* La2Pd4Ga3Si [C222], Cd_Ga center (4-fold site), 1 in 9: r2SCAN+D3(BJ) electronic density of states near the Fermi level (within about 0.4 eV) 0.537 states/eV per atom